Computed values

[HSE06@PBE] wolframite TaInO4 (P2/c, monoclinic), strained +2.25% in shear between [100] and [010]: theoretical bandgap energy = 5.45 eV
[DFT-HSE06] Pd3ZnO6 (Cmmm): theoretical bandgap energy = 1.16 eV
[PBE0] ZnAs2Te (R3m, rhombohedral): theoretical bandgap energy = 1.51 eV
[rSCAN] AgPt5 (P4/mmm, tetragonal): theoretical bandgap energy = 0.00 eV
[DFT-PBEsol] Sn2Au2Mg2Sr (R-3m, rhombohedral): theoretical bandgap energy = 0.00 eV
[r2SCAN0] InLaCa2S4 (P2/m, monoclinic), ε_biax = -2.4% in the (001) plane: theoretical bandgap energy = 1.02 eV
[LAK] Sn3Si3C4Ge2 (Cm, monoclinic), ε_biax = +0.8% in the (001) plane: theoretical bandgap energy = 0.00 eV
[r2SCANh] C10H12N2O8S2 (P-1), at 2 GPa: theoretical bandgap energy = 4.79 eV
[DFT-HSE06] Sc2PAs (P6_3/mmc, hexagonal): theoretical bandgap energy = 0.00 eV
[N12-SX] VTaSi2As2 (P4mm, tetragonal), ε_biax = +3.6% in the (110) plane: theoretical bandgap energy = 0.00 eV
[vdW-DF3-opt2] Cu2ZrTe3 (P21/m): theoretical bandgap energy = 0.00 eV
[evGW@r2SCAN] HgPbF6 (R-3), on the lattice of HgRhF6: theoretical bandgap energy = 4.74 eV